First-principles data

Formula & Space group & Method & Result \\
\hline
V6RhAu & Pm-3, cubic & r²SCAN & Re ε_r at 633 nm wavelength -9.3; imaginary part of the relative permittivity at 633 nm 38 \\
TiPd4Zn3 & Pmma, orthorhombic & r²SCAN & average net Bader charge per Ti atom 1.53 e; average net Bader charge per Pd atom -0.67 e; average net Bader charge per Zn atom 0.39 e \\
Eu2SBr2 & R-3m & r2SCAN+rVV10 shifted to the HSE06 gap & calculated energy difference ΔE (absorption onset minus band gap) 0.18 eV; direct absorption edge (α = 10 μm⁻¹) 1.94 eV; α at 589 nm (direct transitions only) 34 per μm; ideal solar conversion efficiency of a 0.5 micron thick PV cell without phonon-assisted absorption 21.5 % \\
Ca2O(SO4) & C2/m, monoclinic & r2SCAN shifted to the HSE06 gap & RI (long-wavelength limit) 1.67; clamped-ion dielectric permittivity ε(∞) 2.79; n at 589 nm 1.69; optical birefringence (λ → ∞) 0.014; birefringence value (Δn) at λ = 589 nm 0.016; ν_d 57 \\
ordered W0.0625Mo0.9375 & Cmmm, orthorhombic & r²SCAN & colour parameter L* 81; a* (CIELAB colour) 0.00; CIELAB yellow-blue coordinate b* -1; C*_ab 1 \\
PaTcPO & P4/nmm, tetragonal & r²SCAN & Re ε_r at 633 nm wavelength -1.5; imaginary part of the relative permittivity at 633 nm 18 \\
Cu2BeGeS4 & I-42m, tetragonal & r2SCAN shifted to the HSE06 gap & calculated energy difference ΔE (absorption onset minus band gap) 0.12 eV; direct absorption edge (α = 10 μm⁻¹) 2.75 eV; α at 589 nm (direct transitions only) 3.6 per μm; ideal solar conversion efficiency of a 0.5 micron thick PV cell without phonon-assisted absorption 25.9 % \\
RbNa2CeBr8 & P2/m, monoclinic & r2SCAN+rVV10 & nearest-neighbour bond length d(Ce–Br) 2.78 Å; nearest-neighbour bond length d(Na–Br) 2.91 Å; NN Br–Br separation 3.01 Å; nearest-neighbour bond length d(Rb–Br) 3.40 Å \\